First-principles data

GaAs, point defect Ru_i / DFT-HSE06 (remark: a lower state may be missing; this method missed its lab check on levels) / ZPL (e⁻ capture at q = +1): 0.78 eV / Franck–Condon shift for electron capture at charge +1: 0.20 eV / mean phonon energy ħω for electron capture at q = +1: 20 meV / lower bound on the HR factor for electron capture at charge +1: 10.1 / classical barrier height Eb for radiationless electron capture at defect charge +1: 0.41 eV / photoluminescence peak energy for radiative recombination of a conduction-band electron with the defect in charge state +1: 0.58 eV
diamond (C), point defect Pb_C / DD-RSH-CAM (remark: not converged with the cell's size) / ZPL (e⁻ capture at q = +1): 5.11 eV / Franck–Condon shift for electron capture at charge +1: 0.19 eV / mean phonon energy ħω for electron capture at q = +1: 145 meV / lower bound on the HR factor for electron capture at charge +1: 1.3 / classical barrier height Eb for radiationless electron capture at defect charge +1: 31.86 eV / photoluminescence peak energy for radiative recombination of a conduction-band electron with the defect in charge state +1: 4.92 eV
4H-SiC, point defect Sc_Si, 2a site, CN = 4 (C), d_avg = 1.88 Å / DFT-HSE06 (remark: not checked against measurements) / ZPL (e⁻ capture at q = 0): 2.70 eV / Franck–Condon shift for electron capture at charge 0: 0.49 eV / mean phonon energy ħω for electron capture at q = 0: 80 meV / lower bound on the HR factor for electron capture at charge 0: 6.1 / classical barrier height Eb for radiationless electron capture at defect charge 0: 2.49 eV / photoluminescence peak energy for radiative recombination of a conduction-band electron with the defect in charge state 0: 2.21 eV
MgO, point defect Be_Mg / r²SCAN with HSE06 band edges + a polaron self-interaction correction / ZPL (e⁻ capture at q = +1): 5.58 eV / Franck–Condon shift for electron capture at charge +1: 1.14 eV / mean phonon energy ħω for electron capture at q = +1: 73 meV / lower bound on the HR factor for electron capture at charge +1: 15.6 / classical barrier height Eb for radiationless electron capture at defect charge +1: 4.33 eV / full width at half maximum of the emission band at 300 K for electron capture at charge +1: 0.72 eV
C-type Y2O3, point defect Ba_Y, 8a site, CN = 6 (O), d_avg = 2.28 Å / DFT-HSE06 (remark: not checked against measurements) / ZPL (e⁻ capture at q = 0): 4.89 eV / Franck–Condon shift for electron capture at charge 0: 1.33 eV / mean phonon energy ħω for electron capture at q = 0: 52 meV / lower bound on the HR factor for electron capture at charge 0: 25.8 / classical barrier height Eb for radiationless electron capture at defect charge 0: 2.37 eV / photoluminescence peak energy for radiative recombination of a conduction-band electron with the defect in charge state 0: 3.56 eV
beta-Si3N4 in P63/m, point defect Be_Si / DFT-HSE06 / ZPL (e⁻ capture at q = -1): 4.21 eV / Franck–Condon shift for electron capture at charge -1: 0.89 eV / mean phonon energy ħω for electron capture at q = -1: 95 meV / lower bound on the HR factor for electron capture at charge -1: 9.4 / classical barrier height Eb for radiationless electron capture at defect charge -1: 3.10 eV / photoluminescence peak energy for radiative recombination of a conduction-band electron with the defect in charge state -1: 3.32 eV
rutile SnO2 in P42/mnm, Y on Sn's site / r²SCAN with HSE06 band edges + a polaron self-interaction correction (remark: this method missed its lab check on levels) / ZPL (e⁻ capture at q = 0): 1.98 eV / Franck–Condon shift for electron capture at charge 0: 1.06 eV / mean phonon energy ħω for electron capture at q = 0: 50 meV / lower bound on the HR factor for electron capture at charge 0: 21.2 / classical barrier height Eb for radiationless electron capture at defect charge 0: 0.20 eV / full width at half maximum of the emission band at 300 K for electron capture at charge 0: 0.63 eV
Pb2ZrTiO6 in R3m, point defect Zn_i / DD-RSH-CAM (remark: a lower state may be missing; this method missed its lab check on levels) / 0–0 transition energy for hole capture starting from charge state +1: 3.16 eV / lattice relaxation energy for hole capture by the +1 charge state: 1.01 eV / mean phonon energy ħω for hole capture at q = +1: 77 meV / crossing-point barrier for nonradiative multiphonon hole capture by the center in charge state +1: 1.14 eV / Eem (radiative h⁺ capture, initial charge +1): 2.15 eV / free-to-bound emission linewidth at 300 K (hole capture in charge state +1): 0.69 eV